Formula; Symmetry; Case; Method; Remark; Result
PdBiSe; P3m1; neutral Se vacancy, 27-atom cell, from the pure elements; rev-vdW-DF2; doubtful: it includes the strain energy of another functional's geometry; E_form 1.42 eV
(1 1 0)-oriented CsClF surface; I4/mmm; slab thickness = 12.0 Å; hybrid DFT (HSE06); -; ionization potential 7.13 eV
(1 0 1)-oriented Mg2Sn5 surface; P4/mbm; slab thickness = 7.7 Å; PET-MAD-S 1.6 (machine-learned potential); -; E_surf 0.57 J m⁻²
K3H2F; Immm; Se_F defect, site fraction 1/5; PBEsol+D3(BJ); -; "net magnetic moment of the simulation cell (spin only) 1 μ_B; maximum local spin moment 0.558 μ_B"
MoIr8; I4/mmm; (100) surface, 12.2 Å film; hybrid DFT (HSE06); -; vacuum work function 4.64 eV
Sc4ZrZn; P4/mmm; Ag_Zn defect, site fraction 1/4; PET-OMat-S (machine-learned potential); -; energy of substitution 0.32 eV
Nb3WNi4Ge4; Pm; -; DFT (r2SCAN); -; atomic volume 13.9 Å^3/atom
WVO4; I41md; (110) surface, 4.7 Å film; DFT (r2SCAN); -; ionization potential 5.45 eV